DFT results

r²SCAN gives orthorhombic Ca2RhIr2 (Immm) a highest spin moment in any atom-centred sphere of 0.42 Bohr magnetons.

r²SCAN gives raspite (lead tungstate) (P21/c) a mean Pb Bader volume of 22.0 Å^3, a mean W Bader volume of 9.1 Å^3 and a mean O Bader volume of 15.0 Å^3.

r²SCAN predicts that Ba3Pd4Zn2 (C2/m) has a ΔEf of -0.57 eV atom⁻¹.

r²SCAN gives tetragonal RaAg6Se4 (I4/mmm) an electric field gradient Vzz at Ra of -1.07 ×10²¹ V/m² and an asymmetry parameter of the electric field gradient at Ra of 0.00.

r²SCAN predicts that orthorhombic Y2HfCu4Ge4 (Immm) has a shear modulus of elasticity of 76.4 GPa, a Young's modulus of 189 GPa, a Poisson's ratio (μ) of 0.24, a ρ of 8.13 g/cm^3, an inverse volume compressibility of 119 GPa and an A^U of 0.17.

HSE gives triclinic C32H30N10O4S2 (P-1) a calculated minimum direct energy gap of 3.01 eV and a calculated E_gap with SO coupling of 2.99 eV.

r²SCAN predicts that rhombohedral RbTeF6 (R-3m) has an electric field gradient Vzz at F of 15.1 ×10²¹ V/m² and an asymmetry parameter of the electric field gradient at F of 0.09.

r²SCAN predicts that LaSbO (I4/mmm) has an elastic tensor component C11 of 141 GPa, an elastic tensor component C12 of 70.8 GPa, an elastic tensor component C13 of 39.9 GPa, an elastic tensor component C33 of 130 GPa, an elastic tensor component C44 of 18.8 GPa and an elastic tensor component C66 of 73.2 GPa.

r²SCAN gives trigonal La2Ag2SnSi (P3m1) a real part of the relative permittivity at 633 nm of -0.14 and an ε″(633 nm) of 19.

r²SCAN+rVV10 gives triclinic LiTl2GdCl6 (P-1) a mean atomic volume of 26.4 A^3/atom.

r²SCAN+rVV10 gives monoclinic KInPu2Cl8 (P2/m) a NV (300 K) of 9.9e+19 per cm³, a separation of the two highest valence bands in the VBM spin channel of 0.08 eV and an energy distance to the opposite-spin VBM of 0.31 eV.

r²SCAN predicts that orthorhombic TaNbB3 (Cmcm) has a mean Ta Bader volume of 12.8 Å^3, a mean Nb Bader volume of 11.3 Å^3 and a mean B Bader volume of 8.6 Å^3.

r²SCAN gives rhombohedral Na4U3MoN8 (R-3m) an n-type DOS effective mass of 5.5 m0, a CB effective density of states at room temperature of 3.2e+20 per cm³, a spacing of the two lowest conduction bands in the spin channel of the CBM of 0.02 eV, a hole effective mass mp* of 17 m0, a mh* (DOS) of 11 m0 and a NV (300 K) of 8.6e+20 per cm³.

HSE predicts that monoclinic CuSnO(AsO4) (C2/c) has a calculated Eg of 0.73 eV.

r²SCAN+rVV10 shifted to the HSE06 gap predicts that monoclinic RbSrBeBr5 (C2/c) has a refractive index (589 nm, nearly ⊥ bc plane) of 1.71, a refractive index at 589 nm at 3° to the c axis of 1.72 and a refractive index for 589 nm light polarised parallel to the b-axis of 1.73.

HSE gives C4H15N5O5S (P-1) a calculated Eg of 5.79 eV.